monoclinic Al8Pt4IrCo [C2/m] by optPBE-vdW (remark: doubtful: it includes the strain energy of another functional's geometry) => energy of mixing ΔE_mix (reference states: CoPt2Al4 and IrPt2Al4, both in space group R-3m) 3.400 meV atom⁻¹